{"formula": "complex of one oxygen vacancy and 2 hydrogen atoms near the interface of amorphous SiO2 with the β-Ga2O3(-201) substrate", "case": "β-Ga2O3, d = 1.0 Å from interface 1", "xc": "HSE06", "remark": "one site in one model; its depth differs with its charge; this method missed its lab check", "isotropic 69Ga hyperfine parameter at the most spin-polarized atom in charge state +1 [MHz]": 1579.4}
{"formula": "interstitial H near the interface of Si3N4 with GaN of either polarity", "case": "3.7 Å inside GaN from interface 1, where its (0001) Ga face meets Si3N4, bonds to 1 N in charge state +1 and to 2 Ga in charge state -1", "xc": "HSE06", "remark": "one site in one model; the H stays a proton, with its electrons on the stack's own atoms; this method missed its lab check", "isotropic 69Ga hyperfine parameter at the most spin-polarized atom in charge state 0 [MHz]": 2033.9}
{"formula": "V_As near the interface of coherently strained In0.5Al0.5As on In0.5Ga0.5As(001)", "case": "distance into In0.5Ga0.5As from interface 2: 9.5 Å, first coordination shell of 2 Ga and 2 In", "xc": "HSE06", "remark": "one site in one model; this method missed its lab check", "isotropic 69Ga hyperfine parameter at the most spin-polarized atom in charge state -2 [MHz]": 813.8}
{"formula": "V_As near the interface of coherently strained In0.5Ga0.5As on InP(001)", "case": "distance into In0.5Ga0.5As from interface 2: 9.6 Å, first coordination shell of 2 Ga and 2 In", "xc": "HSE06", "remark": "one site in one model; this method missed its lab check", "isotropic 69Ga hyperfine parameter at the most spin-polarized atom in charge state -2 [MHz]": 805.8}
{"formula": "V_N near the interface of coherently strained Al0.5Ga0.5N on GaN(0001)", "case": "3.6 Å inside GaN from its N-polar (000-1) interface with Al0.5Ga0.5N (interface 2), bonded to 4 Ga", "xc": "HSE06", "remark": "one site in one model; this method missed its lab check", "isotropic 69Ga hyperfine parameter at the most spin-polarized atom in charge state +2 [MHz]": 83.3}